{"compound": "FeSb (iron monoantimonide)", "space_group": "Cmcm, no. 63", "system": "+1% (001) biaxial strain", "method": "PBEsol", "electronic density of states near the Fermi level (within about 0.4 eV) [states/eV per atom]": 0.842, "maximum site-projected spin moment [Bohr magnetons]": 1.500, "energy difference ΔE with respect to the unstrained lattice [meV per atom]": 2.255, "average of the two in-plane principal stresses (tension taken as positive) [GPa]": 2.149}
{"compound": "Li₁₂Bi₄SO₁₁", "space_group": "Amm2, no. 38", "method": "PBEsol", "electronic density of states near the Fermi level (within about 0.4 eV) [states/eV per atom]": 0.208}
{"compound": "Zr3Mo3C4Si2", "space_group": "P-3m1", "method": "PBEsol", "electronic density of states near the Fermi level (within about 0.4 eV) [states/eV per atom]": 0.489}
{"compound": "In", "space_group": "Pm-3m", "system": "at 1 GPa", "method": "PBEsol", "electronic density of states near the Fermi level (within about 0.4 eV) [states/eV per atom]": 0.506}
{"compound": "ZrTi3Si4", "space_group": "P21/m", "method": "rSCAN", "electronic density of states near the Fermi level (within about 0.4 eV) [states/eV per atom]": 0.358}
{"compound": "Ni₃Pd", "space_group": "P-3m1, no. 164", "method": "LDA", "electronic density of states near the Fermi level (within about 0.4 eV) [states/eV per atom]": 1.682, "spin polarization around the Fermi energy [%]": -59.14, "maximum site-projected spin moment [Bohr magnetons]": 0.795}
{"compound": "W₂V₂S₅Te₃", "space_group": "Cm, no. 8", "system": "(100) biaxial strain, ε_∥ = +2.4%, ε_⊥ = 0", "method": "r2SCAN+D3(BJ)", "electronic density of states near the Fermi level (within about 0.4 eV) [states/eV per atom]": 0.399, "energy difference ΔE with respect to the unstrained lattice [meV per atom]": 14.97, "average of the two in-plane principal stresses (tension taken as positive) [GPa]": 4.772}
{"compound": "TaWSSe3", "space_group": "Pm", "method": "r2SCAN+D3(BJ)", "electronic density of states near the Fermi level (within about 0.4 eV) [states/eV per atom]": 0.302}
{"compound": "As₂AlB₃N₆", "space_group": "P3m1, no. 156", "system": "external pressure of 8 GPa", "method": "PBE", "electronic density of states near the Fermi level (within about 0.4 eV) [states/eV per atom]": 0.177}
{"compound": "TiMo₃S₈", "space_group": "P-6m2, no. 187", "system": "-1% (0001) biaxial strain", "method": "PBE", "remark": "doubtful: the average over energy may be far from the value at the Fermi level itself, and can even change the other way", "electronic density of states near the Fermi level (within about 0.4 eV) [states/eV per atom]": 0.128}
{"compound": "Mg₁₄CuCoO₁₆", "space_group": "P4/mmm, no. 123", "system": "(001) biaxial strain, ε_∥ = -4.5%, ε_⊥ = 0", "method": "PBEsol", "remark": "doubtful: the run may have ended in a false, metastable or unconverged electronic or spin state", "electronic density of states near the Fermi level (within about 0.4 eV) [states/eV per atom]": 0.207, "spin polarization around the Fermi energy [%]": -46.74, "maximum site-projected spin moment [Bohr magnetons]": 2.220}
{"compound": "Ta₅HfC₃Si₃", "space_group": "Cm, no. 8", "method": "r2SCAN", "electronic density of states near the Fermi level (within about 0.4 eV) [states/eV per atom]": 0.370}
{"compound": "MgTi2O4", "space_group": "Fd-3m", "system": "-0.8% biaxial strain in the (001) plane", "method": "SCAN", "electronic density of states near the Fermi level (within about 0.4 eV) [states/eV per atom]": 0.577}
{"compound": "Mo3ReS8", "space_group": "P-6m2", "system": "-1% biaxial strain in the (0001) plane", "method": "PBE+D3(BJ)", "electronic density of states near the Fermi level (within about 0.4 eV) [states/eV per atom]": 0.245, "energy difference ΔE with respect to the unstrained lattice [meV per atom]": 2.465, "average of the two in-plane principal stresses (tension taken as positive) [GPa]": -2.150}
{"compound": "InB7N8", "space_group": "Imm2", "method": "LDA", "electronic density of states near the Fermi level (within about 0.4 eV) [states/eV per atom]": 0.042}
{"compound": "NbWCr₂N₂", "space_group": "P4/nmm, no. 129", "method": "PBE", "electronic density of states near the Fermi level (within about 0.4 eV) [states/eV per atom]": 0.445}